First-principles data

With rigid-ion Morse (force field), we obtain for Zn₂MgSi₂O₇ (space group P-42₁m, no. 113) (remark: without LO-TO splitting) an ω_max(Γ) of 1009 cm-1. Calculations on BaScSnF (space group P4/nmm) with GGA-PBEsol (remark: without LO-TO splitting) yield an ω_max(Γ) of 224 cm-1.